We ran N12 on NbTi₃C₂ in Pm and found that its cell volume per atom is 12.9 Å³/atom. We ran HSE06 on Mo₃WN₂ in Pmm2 (remark: without LO-TO splitting) and found that its ω_max(Γ) is 618 cm⁻¹. We ran r2SCAN on Sn₂Ge₃C in Imm2 and found that its cell volume per atom is 22.2 Å³/atom. We ran rVV10 on GeBi4Te7 in P-3m1 (-0.8% uniaxial strain along [11-20]) (remark: without LO-TO splitting) and found that its ω_max(Γ) is 139 cm⁻¹. When KLiIn₂Se₄ in I4̄ is calculated with PBEsol, the enthalpy of formation is -0.79 eV atom⁻¹. When CsNa₂Sb in Fm3̄m is calculated with HSE06, the calculated band-gap energy is 1.26 eV. When unstrained ZnS0.5Te0.5 (alloy) is measured, the band gap is 2.36 eV. When Zn2STe in R3m (+3% biaxial strain in the (10-10) plane) is calculated with PBE0-1/3, the calculated band-gap energy is 2.12 eV. When Zr5Cd in Cmmm is calculated with PET-OMat-S (machine-learned potential), the Hill-averaged shear modulus G_H is 29.32 GPa, the VRH Young's modulus is 78.48 GPa, the VRH Poisson's ratio is 0.338, the longitudinal wave velocity of the polycrystalline aggregate is 4.157 km/s, the transverse sound velocity v_t of the polycrystalline aggregate is 2.056 km/s and the Debye temperature from elastic constants is 242.7 K. When VW₃ in Immm is calculated with PBEsol, the cell volume per atom is 15.0 Å³/atom. We ran PBEsol on CaMgTe₂ in R3̄m and found that its harmonic average of the effective mass of holes over crystal directions is 0.321 m_0, its Hill-averaged shear modulus G_H is 26.94 GPa, its VRH Young's modulus is 67.41 GPa, its elastic constant C11 is 78.92 GPa and its elastic constant C12 is 26.34 GPa. When Sc₄SbTe₄ in C2/m (-1% uniaxial strain along [001]) is calculated with PBEsol, the frequency of the lowest Γ-point optical mode (negative values denote imaginary frequencies) is 61.28 cm⁻¹. When Ca₃Al₄Zn₂ in P6̄2m is calculated with MACE-MPA-0 (machine-learned potential), the elastic constant C44 is 38.41 GPa, the VRH Poisson's ratio is 0.256, the longitudinal wave velocity of the polycrystalline aggregate is 5.339 km/s, the transverse sound velocity v_t of the polycrystalline aggregate is 3.060 km/s and the Debye temperature from elastic constants is 363.1 K.